Simulation summary

Q: What does DFT-r2SCAN give for Y5IrSe4 in I4/mmm?
A: The R(450 nm) is 31 %, the R(550 nm) is 21 %, the R(633 nm) is 28 % and the R(650 nm) is 28 %.

Task: estimate the DFT-r2SCAN result for Mg2Pd4Ag3 in C2/m.
Answer: stiffness coefficient c44 55.1 GPa, stiffness coefficient c55 34.7 GPa, stiffness coefficient c66 60.5 GPa, stiffness coefficient c15 20.3 GPa, stiffness coefficient c25 -2.4 GPa and stiffness coefficient c35 -19.1 GPa

Task: estimate the DFT-r2SCAN result for BaSrZn2 in P4/mmm.
Answer: Ba 5d PDOS at EF (states/eV/Ba atom) 0.93, Sr 4d PDOS at EF (states/eV/Sr atom) 0.73 and Zn 3d PDOS at EF (states/eV/Zn atom) 0.005

Q: What does DFT-r2SCAN give for intermetallic NiIr2Pt in Pmm2, No. 25?
A: The R(450 nm) is 74 %, the R(550 nm) is 75 %, the R(633 nm) is 77 % and the R(650 nm) is 77 %.